Simulation summary

crystal; symmetry; case; theory; shortest P–O bond length, q = +5 [angstrom]; shortest P–O bond length, q = +4 [angstrom]; shortest P–O bond length, q = +3 [angstrom]; shortest P–O bond length, q = +1 [angstrom]; shortest P–O bond length, q = -1 [angstrom]; shortest P–Al bond length, q = -3 [angstrom]
alpha-Al2O3; R-3c; interstitial P; r2SCAN; 1.62; 1.59; 1.59; 1.78; 1.63; 2.12